According to DLPNO-CCSD(T)/CBS//B3LYP-D4 plus ωB97M-V/SMD solvation, the Si(NH₂)₃(NHCH₃) + HF reaction yielding CH₃(NH₂) + SiF(NH₂)₃ in water (undissociated solutes at 1 mol L⁻¹ in pure water, no explicit solvent molecules) (remark: checked against only a few measurements; the continuum hydrates HF too weakly) has a Gibbs energy of reaction at 25 °C of -100.8 kJ/mol.
According to DLPNO-CCSD(T)/CBS//B3LYP-D4 plus ωB97M-V/SMD solvation, the aqueous reaction HF + GeH(OH)2(GeH3) → GeH4 + GeHF(OH)2 (undissociated molecules at 1 mol/L in pure water, no explicit solvent) (remark: checked against only a few measurements; the continuum hydrates HF too weakly) has a Gibbs energy of reaction at 25 °C of -43.2 kJ/mol.
According to DLPNO-CCSD(T)/CBS//B3LYP-D4 plus ωB97M-V/SMD solvation, the formation of ZnF(OH)(H₂O)₂ and Zn(OH)₂(H₂O)₂ from HF and Zn(OH)(OZn(OH)(H₂O)₂)(H₂O)₂ in aqueous solution (undissociated solutes at 1 mol L⁻¹ in pure water, no explicit solvent molecules) (remark: checked against only a few measurements; the continuum hydrates HF too weakly) has a Gibbs energy of reaction at 25 °C of -6.8 kJ/mol.
At the ωB97M-V/SMD//B3LYP-D4 level, the aqueous reaction H2O + H16Si10 (SMILES [SiH2]1[SiH]2[SiH2][SiH]3[SiH2][SiH]1[SiH2][SiH]([SiH2]2)[SiH2]3) → H18OSi10 (SMILES O[SiH2][SiH]1[SiH2][SiH]2[SiH2][SiH2][SiH2][SiH]([SiH2]1)[SiH2]2) (undissociated molecules at 1 mol/L in pure water, no explicit solvent) (remark: checked against only a few measurements) shows a Gibbs energy of reaction at 25 °C of -30.1 kJ/mol and an electronic energy of reaction of -50.3 kJ/mol.